Computed values

Calculations on O-site C near the a-HfO<sub>2</sub>/a-In<sub>3</sub>GaZn<sub>2</sub>O<sub>8</sub> interface (at a depth of 2.5 Å in amorphous In<sub>3</sub>GaZn<sub>2</sub>O<sub>8</sub> from interface 1) with HSE06 (remark: one site in one model; a metastable level; the glass itself may hold the carrier; this method missed its lab check) yield a defect level (-1/-2) above E<sub>V</sub> of a-In<sub>3</sub>GaZn<sub>2</sub>O<sub>8</sub> of 2.26 eV.